DFT results

## TlGaTe2 in I4/mcm, (100) surface, 12.5 Å film
PET-OMAD-S (machine-learned potential) results
γ$_{surf}$: 0.2 J/m^2

## WMo$_2$ in I4/mmm, (0 0 1) surface plane, 18.8 Å film
GGA-PBEsol results
γ$_{surf}$: 3.6 J/m^2

## NaZnAs in P4/nmm, (1 0 0) surface plane, 8.2 Å film
vdW-DF-cx results
remark: doubtful: it includes the strain energy of another functional's geometry
γ$_{surf}$: 0.7 J/m^2

## Li2PdO2 in Immm, (010) surface, 7.6 Å film
GGA-PBEsol results
γ$_{surf}$: 0.7 J/m^2

## Al$_2$Cu in P$\bar{3}$m1, (0001) surface plane, 6.2 Å film
optB88-vdW results
remark: doubtful: it includes the strain energy of another functional's geometry
γ$_{surf}$: 1.2 J/m^2

## Hf2NbN3 in Cmcm, (001) surface, 8.9 Å film
LDA results
remark: doubtful: it includes the strain energy of another functional's geometry
γ$_{surf}$: 1.9 J/m^2

## MnP-type CrP in Pnma, (0 0 1) surface plane, 8.8 Å film
GGA-PBEsol results
remark: doubtful
γ$_{surf}$: 2.7 J/m^2

## GaAs, (1 1 0) surface plane, 6.0 Å film
LDA results
γ$_{surf}$: 0.9 J/m^2
expt.: surface energy = 0.76 J/m² ((110) face, fracture surface energy)

## Ti2CrN3 in Immm, (001) surface, 8.8 Å film
PET-OMat-S (machine-learned potential) results
γ$_{surf}$: 2.4 J/m^2

## InAlN2 in Pmn21, (100) surface, 8.2 Å film
GGA-PBEsol results
γ$_{surf}$: 1.6 J/m^2

## ScGaO$_3$ in C2/m, (1 0 0) surface plane, 12.5 Å film
GGA-PBEsol results
γ$_{surf}$: 0.6 J/m^2

## Cu$_2$As in P4/nmm, (0 0 1) surface plane, 11.9 Å film
PET-OMat-S (machine-learned potential) results
γ$_{surf}$: 0.6 J/m^2

## L12 Fe3Pt in Pm-3m, (111) surface, 8.5 Å film
GGA-PBEsol results
γ$_{surf}$: 2.2 J/m^2

## Ti$_3$CrN$_4$ in C2/m, (0 1 0) surface plane, 7.4 Å film
SevenNet-0 (machine-learned potential) results
γ$_{surf}$: 2.2 J/m^2

## ZrPtGe$_2$ in Pmn2$_1$, (1 0 0) surface plane, 8.2 Å film
PET-OMAD-S (machine-learned potential) results
γ$_{surf}$: 1.4 J/m^2

## InGaAlSb$_3$ in Cm, (0 1 0) surface plane, 13.3 Å film
GGA-PBEsol results
γ$_{surf}$: 0.5 J/m^2